* the reaction Al(N(CH3)2)(EtCp)* → Al(EtCp)* + N(CH3)2* on Al/Ru-terminated RuAl(110): rev-vdW-DF2 d(Al–N) at the transition state for the bond being cleaved 2.55 Å, imaginary frequency of the transition state (magnitude, rigid slab) 46 1/cm, transition-state net Bader charge of the adsorbate 0.22 e, E_ZPE(TS) − E_ZPE(IS) -0.05 eV